DFT results

The recoil ejection of O from the surface of initially bare Al(110), then modified (added O: 1.1 per nm²) (kick along the outward normal to the O atom, which has 3 O-Al bonds to the surface and is outermost, 0.90 nm² cell at 0 K, one trajectory after a recoil of 9.075 eV) was studied in r2SCAN molecular dynamics, where its peak restoring force on O equals 4.34 eV/Å, its vertical rise Δz of O at maximum force equals 1.16 Å, its off-normal flight angle at the point of O escape equals 42 deg, its tangential kinetic energy of the oxygen atom as it breaks free of the surface equals 0.36 eV, its instantaneous kinetic energy of the substrate atoms as the O breaks clear equals 0.47 eV and its displacement of the most displaced slab atom as the oxygen atom clears the surface equals 0.80 Å.